Calculated properties

Crystal & Case & Functional & Remark & Result \\
\hline
amorphous SiBCN (hydrogen content 8 at.%, cell composition Si$_{28}$B$_{24}$N$_{54}$C$_8$H$_{10}$) & reaction B-N + NH3 → B-NH2 + H-N of one molecule with one B-N bond, breaking one 1.51 Å bond picked to give a low-energy product, where the target B has 3 bonds to N and the outgoing N has 1 to B and 2 to Si, the breaking one meeting the others at 96° and 105° & PBE0-D3(BJ) on r²SCAN+rVV10 geometries & the glass is a bond-switching model; this glass's gap and easiest reactions may be those of defects & calculated band gap at Γ of the host cell before the molecule is added 3.82 eV; calculated Γ-point band gap of the supercell in the pre-reaction complex 3.81 eV; calculated Γ-point band gap of the product supercell 3.92 eV \\
neutral Mg atom interacting with a neutral Tl atom in vacuum & minimum-energy electronic state among those found & scalar-relativistic r²SCAN & - & energy separation of the two lowest-lying electronic configurations found at an internuclear distance of 0.25 Å 0.06 eV; energy separation of the two lowest-lying electronic configurations found at an internuclear distance of 0.35 Å 0.46 eV; energy separation of the two lowest-lying electronic configurations found at an internuclear distance of 0.45 Å 0.15 eV; energy separation of the two lowest-lying electronic configurations found at an internuclear distance of 0.9 Å 0.68 eV; energy separation of the two lowest-lying electronic configurations found at an internuclear distance of 1 Å 0.98 eV; energy separation of the two lowest-lying electronic configurations found at an internuclear distance of 1.3 Å 0.97 eV \\